DFT results

Sn₄SrBa in #10 by SevenNet-0 (machine-learned potential) -> ΔH_f -0.6 eV per atom
MnPt14Sn in P4/mmm by HSE06 (remark: doubtful: it includes the strain energy of another functional's geometry) -> ΔH_f -0.3 eV per atom
HgAg₂GeS₂Se₂ in #42 by r2SCAN -> ΔH_f -0.3 eV per atom
Zn₆AgTi in #123 by HSE06 (remark: doubtful: it includes the strain energy of another functional's geometry) -> ΔH_f -0.1 eV per atom
AlRu₆ in #148 by PET-OMat-S (machine-learned potential) -> ΔH_f 0.2 eV per atom
ScLiO₂ in #166 by SevenNet-l3i5 (machine-learned potential) -> ΔH_f -2.8 eV per atom
Ru₄ZrHf₃ in #12 by BEEF-vdW (remark: doubtful: it includes the strain energy of another functional's geometry) -> ΔH_f -0.8 eV per atom
Mn₃MgTe₄ in #215 by PBEsol (remark: not the ground state) -> ΔH_f -0.1 eV per atom
C₆H₉InF₃NO in #14 by vdW-DF-C09 -> ΔH_f -0.6 eV per atom
NiPtCo₂ in #38 by SOGGA (remark: doubtful: it includes the strain energy of another functional's geometry) -> ΔH_f -0.1 eV per atom
Al₃MnZr₃Si₂ in #189 by BLYP -> ΔH_f -0.5 eV per atom
HgLiSeH in #166 by PBEsol -> ΔH_f -0.3 eV per atom
Ni₃Y₂ in #64 by SevenNet-0 (machine-learned potential) -> ΔH_f -0.4 eV per atom
SnHgNa₂SSe₃ in #8 by PET-OMAD-S (machine-learned potential) -> ΔH_f -0.6 eV per atom
MgTlSbBr₆ in #149 by vdW-DF3-opt2 -> ΔH_f -1.2 eV per atom
RhCoCdAl in F-43m by MACE-MPA-0 (machine-learned potential) -> ΔH_f -0.2 eV per atom
Al₃Ni₃RuTi in #38 by PBEsol -> ΔH_f -0.7 eV per atom
MgZnSiAl₂ in #107 by rMS-RPBEl (remark: doubtful: it includes the strain energy of another functional's geometry) -> ΔH_f 0.0 eV per atom
SnAlAuSe₄ in #82 by r2SCAN -> ΔH_f -0.5 eV per atom
PtAu4Mg4 in I4/mmm by PBEsol -> ΔH_f -0.5 eV per atom
Au₄CdAs₂ in #166 by PET-OMAD-S (machine-learned potential) -> ΔH_f 0.1 eV per atom
Au4In3Sb in I4/mmm by PET-OMat-S (machine-learned potential) -> ΔH_f -0.2 eV per atom
Zr₂C₃ in #63 by r²SCAN+rVV10 -> ΔH_f -0.2 eV per atom
Ni₅Ti in #12 by HSE06 (remark: doubtful: it includes the strain energy of another functional's geometry) -> ΔH_f -0.2 eV per atom